Computed values

Ni5AsSe2 (Fmmm) by rev-vdW-DF2 -> atomic volume 15 Å^3/atom
stannite Cu2CdSiTe4 (I-42m), Pd substituting for Cu, 1 in 8 by PET-OMat-S (machine-learned potential) -> ΔE_sub 0.1 eV